DFT results

Ag₂TeCl₆ (space group R3̄) | r2SCAN+rVV10 | total magnetic moment per atom: 0.00 Bohr magnetons per atom
SbTe₃ (space group P3̄m1) | r2SCAN+rVV10 | total magnetic moment per atom: 0.00 Bohr magnetons per atom
Lu₂BaO₄ (space group Cmcm) | r²SCAN | total magnetic moment per atom: 0.00 Bohr magnetons per atom
Al₈Re₄Dy (space group I4/mmm) | r²SCAN (remark: 4f moments left out) | total magnetic moment per atom: 0.00 Bohr magnetons per atom
AlIn₃S₆ (space group I4₁/amd) | r2SCAN+rVV10 | total magnetic moment per atom: 0.00 Bohr magnetons per atom
W₁₂CrIn₁₁O₄₈ (space group Fmmm) | r2SCAN+U | total magnetic moment per atom: 0.21 Bohr magnetons per atom
CdCa₉SiAs₁₀ (space group P6̄) | r2SCAN+rVV10 | total magnetic moment per atom: 0.10 Bohr magnetons per atom
AlRh₂Ca₂ (space group Immm) | r²SCAN | total magnetic moment per atom: 0.00 Bohr magnetons per atom
Ga₂NiLa (space group Cmcm) | r²SCAN | total magnetic moment per atom: 0.00 Bohr magnetons per atom
SiC (space group Aem2) | r²SCAN | total magnetic moment per atom: 0.00 Bohr magnetons per atom
nitrogen dioxide (NO₂) (space group P2₁) | r2SCAN+rVV10 | total magnetic moment per atom: 0.00 Bohr magnetons per atom
Nb₄Ti₁₃O₄N₁₅ (space group P3̄m1) | GGA-PBEsol | total magnetic moment per atom: 0.00 Bohr magnetons per atom
NiAgF₃ (space group Cmcm) | r²SCAN | total magnetic moment per atom: 0.00 Bohr magnetons per atom
Sn₁₀Au₈OsMg₈ (space group I4̄m2) | GGA-PBEsol | total magnetic moment per atom: 0.00 Bohr magnetons per atom
InCdCs₂OF₅ (space group I4mm) | r2SCAN+rVV10 | total magnetic moment per atom: 0.00 Bohr magnetons per atom
Cu₁₁Ni₄Co (space group P4/mmm) | r²SCAN (remark: the magnetic order is undecided) | total magnetic moment per atom: 0.00 Bohr magnetons per atom